With HSE06 on r²SCAN geometries, we obtain for an In atom (bonded to 5 O; 3.05 Å from the defect) at interstitial H (charge +1; as a hydroxyl; nearest metals Zn at 2.4 Å, Zn at 2.5 Å, Ga at 2.6 Å, In at 2.8 Å and Zn at 2.8 Å) in amorphous InGaZnO4 cooled from the melt at 270 K/ps (remark: such values missed their lab check, which had only other elements; a learned potential made the glass; includes a lasting rearrangement of the glass) a quadrupole coupling C_Q of ¹¹⁵In of -169 MHz.
Calculations on an In atom (with a share of the trapped electrons; neighbours O at 2.15, 2.18 and 2.36 Å; H at 1.99 Å; nearest metal Zn at 2.87 Å; 1.85 Å from the defect) at an O vacancy holding one H (charge -1; as H on metal; the missing O was bonded to 3 In and 1 Zn; nearest metals In at 1.8 Å, In at 2.0 Å, Zn at 2.1 Å, In at 3.2 Å and In at 3.4 Å) in amorphous In-Zn oxide (In:Zn = 2:1) with LAK on r²SCAN geometries (remark: such values missed their lab check, which had only other elements; a learned potential made the glass; it may ionize in a larger cell; metals trap two of the electrons, and in HSE06 such forms are almost never as stable as charge +1; includes a lasting rearrangement of the glass; the sign means little, as η is near 1) yield a quadrupole coupling C_Q of ¹¹⁵In of -194 MHz and a field-gradient asymmetry η of 0.79.